Simulation summary

With r2SCAN+rVV10, we obtain for rutile TiO₂ with 1 Ti replaced by Al and 1 O by F in a supercell of 8 formula units (lowest-energy config. found, (110) film strained to match IrO₂, s.g. Cm, ideal rutile axes a ≤ b) (remark: this method missed its lab check; the cell is polar, so this may be a frozen ferroelectric's response; r2SCAN+rVV10 missed a lab check of how strain shifts anatase's soft mode; undoped rutile TiO2 comes out much too soft) a soft TO mode frequency for E ∥ a of 69 cm⁻¹, a soft-mode frequency (E ∥ b) of 69 cm⁻¹, a soft-mode frequency ωs in the c direction of 183 cm⁻¹, a proportion of the ionic dielectric response along a arising from the soft phonon of 0.16, a soft-mode dielectric strength normalised to the sum over all polar phonons (E ∥ b) of 0.16 and a soft-mode share of the c-axis lattice permittivity of 0.23.
With GGA-PBEsol, we obtain for perovskite LaAlO3 ((001) film at 0% biaxial strain, space group P-1, pseudocubic axes a ≤ b) (remark: the same calculation in r2SCAN+rVV10 missed its lab check; its symmetry isn't settled; r2SCAN+rVV10 missed a lab check of how strain shifts anatase's soft mode) a soft TO mode frequency for E ∥ a of 174 cm⁻¹, a soft-mode frequency (E ∥ b) of 165 cm⁻¹, a soft-mode frequency ωs in the c direction of 165 cm⁻¹, a proportion of the ionic dielectric response along a arising from the soft phonon of 0.72, a soft-mode dielectric strength normalised to the sum over all polar phonons (E ∥ b) of 0.42 and a soft-mode share of the c-axis lattice permittivity of 0.40.
Calculations on Sr-substituted rutile TiO₂ (16-f.u. supercell, 1 Sr_Ti, 1 oxygen vacancy) (space group Cm, lowest-energy configuration sampled, fully relaxed at zero pressure, a ≤ b in the parent rutile frame) with GGA-PBEsol (remark: the same calculation in r2SCAN+rVV10 missed its lab check; the rutile cell is partly reconstructed; the rutile cell can't hold a distortion that may lower it; the cell is polar, so this may be a frozen ferroelectric's response; undoped rutile TiO2 comes out much too soft) yield a soft TO mode frequency for E ∥ a of 60 cm⁻¹, a soft-mode frequency (E ∥ b) of 60 cm⁻¹, a soft-mode frequency ωs in the c direction of 77 cm⁻¹, a proportion of the ionic dielectric response along a arising from the soft phonon of 0.27, a soft-mode dielectric strength normalised to the sum over all polar phonons (E ∥ b) of 0.27 and a soft-mode share of the c-axis lattice permittivity of 0.14.
Calculations on r-TiO₂ (rutile phase) ((110) film strained 50% of the way to the lattice of IrO2, space group Cmm2, the ideal rutile cell's axes a ≤ b) with LDA (remark: the same calculation in r2SCAN+rVV10 missed its lab check; the cell is polar, so this may be a frozen ferroelectric's response; r2SCAN+rVV10 missed a lab check of how strain shifts anatase's soft mode; undoped rutile TiO2 comes out much too soft) yield a soft TO mode frequency for E ∥ a of 139 cm⁻¹, a soft-mode frequency (E ∥ b) of 139 cm⁻¹, a soft-mode frequency ωs in the c direction of 147 cm⁻¹, a proportion of the ionic dielectric response along a arising from the soft phonon of 0.51, a soft-mode dielectric strength normalised to the sum over all polar phonons (E ∥ b) of 0.51 and a soft-mode share of the c-axis lattice permittivity of 0.98.
With r2SCAN+rVV10, we obtain for rutile TiO2 with 1 Al for Ti and 1 Ta for Ti in 8 formula units (lowest arrangement found, (001) film at 0% biaxial strain, space group Cm, the ideal rutile cell's axes a ≤ b) (remark: this method missed its lab check; the cell is polar, so this may be a frozen ferroelectric's response; r2SCAN+rVV10 missed a lab check of how strain shifts anatase's soft mode; undoped rutile TiO2 comes out much too soft) a soft TO mode frequency for E ∥ a of 116 cm⁻¹, a soft-mode frequency (E ∥ b) of 116 cm⁻¹, a soft-mode frequency ωs in the c direction of 116 cm⁻¹, a proportion of the ionic dielectric response along a arising from the soft phonon of 0.20, a soft-mode dielectric strength normalised to the sum over all polar phonons (E ∥ b) of 0.20 and a soft-mode share of the c-axis lattice permittivity of 0.12.
With LDA, we obtain for Mg-substituted rutile TiO₂ (8-f.u. supercell, 1 Mg_Ti, 1 oxygen vacancy) (most stable configuration found, (101)-oriented film pseudomorphic on RuO₂, P1 symmetry, axes of the ideal rutile cell) (remark: the same calculation in r2SCAN+rVV10 missed its lab check; for one orientation of the dopants; r2SCAN+rVV10 missed a lab check of how strain shifts anatase's soft mode; undoped rutile TiO2 comes out much too soft) a soft TO mode frequency for E ∥ a of 91 cm⁻¹, a soft-mode frequency (E ∥ b) of 91 cm⁻¹, a soft-mode frequency ωs in the c direction of 131 cm⁻¹, a proportion of the ionic dielectric response along a arising from the soft phonon of 0.13, a soft-mode dielectric strength normalised to the sum over all polar phonons (E ∥ b) of 0.10 and a soft-mode share of the c-axis lattice permittivity of 0.50.
With GGA-PBEsol, we obtain for aluminum-doped TiO₂ anatase (2 Al in place of titanium and 1 vacant oxygen site in 24 formula units) (most stable configuration found, cell and ions fully relaxed, P2/m symmetry, ideal anatase axes (a ≤ b)) (remark: the same calculation in r2SCAN+rVV10 missed its lab check) a soft TO mode frequency for E ∥ a of 199 cm⁻¹, a soft-mode frequency (E ∥ b) of 147 cm⁻¹, a soft-mode frequency ωs in the c direction of 304 cm⁻¹, a proportion of the ionic dielectric response along a arising from the soft phonon of 0.13, a soft-mode dielectric strength normalised to the sum over all polar phonons (E ∥ b) of 0.12 and a soft-mode share of the c-axis lattice permittivity of 0.16.
Calculations on a coherent, periodic (111) multilayer of perovskite-phase SrTiO₃ and SrZrO₃ (3/1 cation-plane sequence, zero-stress P1̄ structure, pseudocubic axis convention a ≤ b ≤ c) with GGA-PBEsol (remark: the same calculation in r2SCAN+rVV10 missed its lab check; omits the quantum motion that keeps real SrTiO3 non-polar) yield a soft TO mode frequency for E ∥ a of 33 cm⁻¹, a soft-mode frequency (E ∥ b) of 33 cm⁻¹, a soft-mode frequency ωs in the c direction of 33 cm⁻¹, a proportion of the ionic dielectric response along a arising from the soft phonon of 0.29, a soft-mode dielectric strength normalised to the sum over all polar phonons (E ∥ b) of 0.94 and a soft-mode share of the c-axis lattice permittivity of 0.69.